DFT results

Within r2SCAN+rVV10, PbLu6Bi9Te24 in R3m is found to have a bulk elastic modulus of 29 GPa.

Sr24WSi7O8 in Pm was studied in r2SCAN+rVV10, where its bulk elastic modulus equals 51 GPa.

ZnFe7Si4O16 in P21/c was studied in r2SCAN+U, where its bulk elastic modulus equals 139 GPa.

Within r²SCAN, HfNb2O6 in P42/mnm is found to have a bulk elastic modulus of 238 GPa.

Ba2P in R-3m was studied in r²SCAN, where its bulk elastic modulus equals 14 GPa.

ZrGe2O6 in P-31m was studied in r²SCAN, where its bulk elastic modulus equals 236 GPa.

Li2BaMg2Si2 in R-3m was studied in r2SCAN+rVV10, where its bulk elastic modulus equals 43 GPa.

BaCa2O3 in P-3m1 was studied in r²SCAN, where its bulk elastic modulus equals 98 GPa.

Lu3Co34Ga33 in P4/m was studied in r²SCAN, where its bulk elastic modulus equals 165 GPa.

Within r²SCAN, MgZn2In3Al4SnSbN12 in P1 is found to have a bulk elastic modulus of 163 GPa.

Within r2SCAN+U, perovskite CaMoO3 is found to have a bulk elastic modulus of 178 GPa.

Ru15Os16IrSi32 in Im-3m was studied in r²SCAN, where its bulk elastic modulus equals 301 GPa.